First-principles data

| formula | system | theory | remark | result |
|---|---|---|---|---|
| the transition state for diffusion of S into the Si-terminated NiSi2(111) surface | 2.0 S atoms/nm², between its most stable site on the surface and that up to 2.58 Å deep | rev-vdW-DF2 | the saddle leads to a state with a displaced host atom | largest displacement of a host atom 1.59 Å; strain energy of the host lattice 2.94 eV |
| atomic hydrogen occupying a subsurface interstice of aluminum/ruthenium-terminated RuAl(110) | hydrogen overlayer of 10.5 atoms/nm² (8 per cell), most loosely bound atom at its most stable interstitial site 2.15–4.3 Å deep, others left adsorbed | rev-vdW-DF2 | - | largest displacement of a host atom (in the cell, from all its H atoms together) 0.16 Å; strain energy of the host lattice (in the cell, from all its H atoms together) 0.42 eV |
| atomic hydrogen on the (0001) surface of ferromagnetic cobalt | weakest-bound H at 10.5 atoms/nm² (5/cell), most stable site, others still adsorbed | rev-vdW-DF2 | - | largest displacement of a host atom (in the cell, from all its H atoms together) 0.08 Å; strain energy of the host lattice (in the cell, from all its H atoms together) 0.05 eV |
| adatom of fluorine on the IrAl(110) surface terminated by a mixed aluminum–iridium layer | weakest-bound F at 5.9 atoms/nm² (3/cell), most stable site, others still adsorbed | rev-vdW-DF2 | - | largest displacement of a host atom (in the cell, from all its F atoms together) 0.62 Å; strain energy of the host lattice (in the cell, from all its F atoms together) 1.10 eV |
| TS for inward diffusion of F at Mo(100) | fluorine coverage 1.3 nm⁻², connecting the most favorable sites on the surface and at most 2.15 Å beneath it | rev-vdW-DF2 | - | largest displacement of a host atom 0.69 Å; strain energy of the host lattice 2.31 eV |
| P penetration TS at TiSi(210) (Si/Ti-terminated) | axes b < c < a, 1.0 P atoms/nm², between its most stable site up to 2.15 Å deep and that 2.15 to 4.3 Å deep | rev-vdW-DF2 | the saddle leads to a state with a displaced host atom | largest displacement of a host atom 1.11 Å; strain energy of the host lattice 3.31 eV |
| subsurface interstitial B under the Si/Ti-terminated C54-TiSi2(131) surface | a < b < c setting, B coverage 1.4 nm⁻², lowest-energy site ≤ 2.15 Å deep | rev-vdW-DF2 | - | largest displacement of a host atom 0.92 Å; strain energy of the host lattice 0.79 eV |
| interstitial fluorine just below the palladium (111) surface | fluorine overlayer of 5.0 atoms/nm² (3 per cell), most loosely bound atom at its most stable interstitial site 2.15–4.3 Å deep, others left adsorbed | rev-vdW-DF2 | a host atom moved far off its site | largest displacement of a host atom (in the cell, from all its F atoms together) 1.46 Å; strain energy of the host lattice (in the cell, from all its F atoms together) 2.42 eV |